DFT results

| Crystal | Symmetry | Functional | Mn 3d PDOS per atom integrated over occupied states | Centroid of the occupied Mn 3d PDOS (E_VBM = 0) [eV] | Hf 5d PDOS per atom integrated over occupied states | Centroid of the occupied Hf 5d PDOS (E_VBM = 0) [eV] | N 2p PDOS per atom integrated over occupied states | Centroid of the occupied N 2p PDOS (E_VBM = 0) [eV] |
|---|---|---|---|---|---|---|---|---|
| SrMnHfN3 | P2_1/m | DFT (r2SCAN) | 5.3 | -3.48 | 2.0 | -3.85 | 4.3 | -3.74 |